Calculated properties

polar orthorhombic Hf0.5Zr0.5O2 (space group 29) with cation-site Ni at 6.25% and compensating O vacancies on 3.12% of the O sublattice, zero external stress, random alloy modelled by one Hf15Zr15Ni2O62 SQS
functional: HSE06 hybrid DFT
average clamped static dielectric constant: 22.5
static dielectric tensor component ε_11 at fixed strain, with 1 along the long axis a: 19.3
ε_22(0), electronic plus ionic, at fixed strain: 23.3
static relative permittivity ε_r along the polar c-axis at constant strain: 24.9

tetragonal (P42/nmc) Hf0.5Zr0.5O2 with Dy on 18.8% of the cation sites and compensating vacancies on 4.69% of the O sites, stress-free, one quasi-random Hf13Zr13Dy6O61 cell
functional: r2SCAN+rVV10
remark: this method missed its lab check; the tetragonal cell is distorted, and is tetragonal only on average; nearer to cubic than to tetragonal
average clamped static dielectric constant: 29.3
lowest principal static κ at fixed strain: 26.2
intermediate principal value of the clamped static dielectric tensor: 27.3
largest principal low-frequency dielectric constant, clamped (fixed strain): 34.4

La-doped, O-deficient tetragonal ZrO2 (P42/nmc) with La on 12.5% of cation sites and compensating vacancies on 3.12% of O sites, 0% biaxial strain relative to the polar phase's (111) plane, lowest-energy orientation for this phase, one Zr28La4O62 SQS cell
functional: DFT-LDA
remark: the same calculation in r2SCAN+rVV10 missed its lab check
average clamped static dielectric constant: 36.1
static ε_zz at fixed strain, z along the film normal and the fourfold axis at about 55° to z: 31.7
lowest principal static κ at fixed strain: 26.3
intermediate principal value of the clamped static dielectric tensor: 33.6
largest principal low-frequency dielectric constant, clamped (fixed strain): 48.4

tetragonal (P42/nmc) HfO2 with Sr on 3.12% of the cation sites and compensating vacancies on 1.56% of the O sites, clamped to the polar phase's (111) plane at -3% biaxial strain, in its own lowest orientation, one quasi-random Hf31SrO63 cell
functional: r2SCAN+rVV10
remark: this method missed its lab check; the tetragonal cell is distorted, and is tetragonal only on average
average clamped static dielectric constant: 22.9
static ε_zz at fixed strain, z along the film normal and the fourfold axis at about 55° to z: 19.4
lowest principal static κ at fixed strain: 17.6
intermediate principal value of the clamped static dielectric tensor: 21.1
largest principal low-frequency dielectric constant, clamped (fixed strain): 29.9

Fe-doped monoclinic Hf0.5Zr0.5O2 (P21/c) with Fe on 6.25% of cation sites and charge-compensating vacancies on 1.56% of O sites, zero external stress, random alloy modelled by one Hf15Zr15Fe2O63 SQS
functional: r2SCAN+rVV10
average clamped static dielectric constant: 18.8
lowest principal static κ at fixed strain: 15.9
intermediate principal value of the clamped static dielectric tensor: 19.7
largest principal low-frequency dielectric constant, clamped (fixed strain): 20.9

anatase polymorph of TiO2 with 1 In and 1 Sb incorporated substitutionally at Ti sites for every 8 formula units, stress-free P1 cell, most stable atomic arrangement found, axes from the ideal anatase lattice (a ≤ b), evaluated for a single domain at 0 K with strain clamped
functional: DFT-LDA
remark: the same calculation in r2SCAN+rVV10 missed its lab check; the cell is polar, so this may be a frozen ferroelectric's response
average static dielectric constant: 73.8
static dielectric constant along a: 149
b-axis static dielectric constant: 51.0
static ε_r along c: 21.8

TiO2:Be,H (rutile, 1 Be_Ti + 2 H_i in 8 f.u.), configuration: lowest energy found, geometry: stress-free, space group: P1, axes: ideal rutile with a ≤ b, single domain, 0 K, fixed strain
functional: DFT (PBEsol)
remark: the same calculation in r2SCAN+rVV10 missed its lab check; the rutile cell is partly reconstructed; the cell is polar, so this may be a frozen ferroelectric's response; undoped rutile TiO2 comes out much too soft
average static dielectric constant: 59.2
static dielectric constant along a: 51.5
b-axis static dielectric constant: 70.6
static ε_r along c: 55.5

SrHfO3 (perovskite, 8 f.u. cell, 2 Ba in place of Sr), one stress-free quasi-random supercell, space group: P21/m, pseudocubic axes: a ≤ b ≤ c, single domain, temperature: 0 K, strain: fixed
functional: r2SCAN+rVV10 with PBEsol's Born charges and ε∞
remark: this method missed its lab check
average static dielectric constant: 30.5
static dielectric constant along a: 30.9
b-axis static dielectric constant: 32.5
static ε_r along c: 28.0

Lu-doped monoclinic ZrO2 (P21/c) with Lu on 6.25% of cation sites and charge-compensating vacancies on 1.56% of O sites, zero external stress, random alloy modelled by one Zr30Lu2O63 SQS
functional: DFT (PBEsol)
average clamped static dielectric constant: 20.2
lowest principal static κ at fixed strain: 16.8
intermediate principal value of the clamped static dielectric tensor: 21.1
largest principal low-frequency dielectric constant, clamped (fixed strain): 22.8

orthorhombic Pca2₁ Hf0.5Zr0.5O2, (001) thin film under -2% biaxial strain, one quasirandom Hf16Zr16O64 supercell
functional: DFT-LDA
remark: not checked against measurements
average clamped static dielectric constant: 21.4
ε_zz^S (static, z along the film normal): 22.4
mean optical dielectric constant: 5.34
static dielectric tensor component ε_11 at fixed strain, with 1 along the long axis a: 18.9
ε_22(0), electronic plus ionic, at fixed strain: 23.0
static relative permittivity ε_r along the polar c-axis at constant strain: 22.4

Si-substituted ZrO2 (monoclinic, P21/c) with a Si cation fraction of 6.25%, -1% biaxial strain relative to the polar phase's (001) plane, lowest-energy orientation for this phase, one Zr30Si2O64 SQS cell
functional: DFT (PBEsol)
remark: not checked against measurements; the monoclinic phase is strongly distorted
average clamped static dielectric constant: 19.7
out-of-plane static permittivity at fixed strain, long axis along the film normal and twofold axis in plane: 17.8
mean optical dielectric constant: 5.17
lowest principal static κ at fixed strain: 17.4
intermediate principal value of the clamped static dielectric tensor: 18.8
largest principal low-frequency dielectric constant, clamped (fixed strain): 22.7

rutile TiO2 with 1 Al for Ti and 1 F for O in 8 formula units, lowest arrangement found, (101) film clamped to the lattice of IrO2, space group P1, the ideal rutile cell's axes, single domain at 0 K and fixed strain
functional: DFT-LDA
remark: the same calculation in r2SCAN+rVV10 missed its lab check; for one orientation of the dopants; undoped rutile TiO2 comes out much too soft
average static dielectric constant: 93.0
static out-of-plane permittivity: 97.4
static dielectric constant along a: 94.6
b-axis static dielectric constant: 76.8
static ε_r along c: 108

tetragonal (P42/nmc) ZrO2 with Pr on 6.25% of the cation sites and compensating vacancies on 1.56% of the O sites, stress-free, one quasi-random Zr30Pr2O63 cell
functional: DFT-LDA
remark: the same calculation in r2SCAN+rVV10 missed its lab check
average clamped static dielectric constant: 39.7
lowest principal static κ at fixed strain: 22.7
intermediate principal value of the clamped static dielectric tensor: 45.9
largest principal low-frequency dielectric constant, clamped (fixed strain): 50.4

polar orthorhombic (Pca21) Hf0.5Zr0.5O2 with Y on 6.25% of the cation sites and compensating vacancies on 1.56% of the O sites, (001) film at -2% biaxial strain, one quasi-random Hf15Zr15Y2O63 cell
functional: r2SCAN meta-GGA
remark: not checked against measurements
average clamped static dielectric constant: 22.0
ε_zz^S (static, z along the film normal): 24.6
mean optical dielectric constant: 4.81
static dielectric tensor component ε_11 at fixed strain, with 1 along the long axis a: 19.0
ε_22(0), electronic plus ionic, at fixed strain: 22.5
static relative permittivity ε_r along the polar c-axis at constant strain: 24.6

polar Pca2₁ HfO2 with cation-site fractions of 12.5% Gd and 12.5% Nb, zero external stress, random alloy modelled by one Hf24Gd4Nb4O64 SQS
functional: HSE06 hybrid DFT
average clamped static dielectric constant: 25.4
static dielectric tensor component ε_11 at fixed strain, with 1 along the long axis a: 20.8
ε_22(0), electronic plus ionic, at fixed strain: 27.4
static relative permittivity ε_r along the polar c-axis at constant strain: 27.9

HfO2:(V,N) in the polar Pca2₁ phase, 3.12% cation-site V and 1.56% anion-site N, zero external stress, random alloy modelled by one Hf31VO63N SQS
functional: DFT (PBEsol)
average clamped static dielectric constant: 24.0
static dielectric tensor component ε_11 at fixed strain, with 1 along the long axis a: 21.1
ε_22(0), electronic plus ionic, at fixed strain: 26.1
static relative permittivity ε_r along the polar c-axis at constant strain: 24.7